Simulation summary

r2SCAN+rVV10 gives the reaction In(CH3)2* → InCH3* + CH3* (decomposition of an adsorbed fragment; the group's CH3 moves to a surface Si atom that is three or more bonds from its site, and its In atom bonds to a surface Si atom that is two bonds from its site) at the two atoms of one dimer (Si-In(CH3)2 and Si-CH3) on otherwise clean Si0.5Ge0.5(001)-(2×1) coherently strained to Si (−2.0% strain) (2.36 nm² surface cell) (remark: a state with two lone dangling bonds may have a lower, spin-polarized form; one random arrangement of the alloy) a C–Si distance for the bond formed in the reaction, in the product of 1.88 Å and an In–Si distance for the bond formed in the reaction, in the product of 2.65 Å.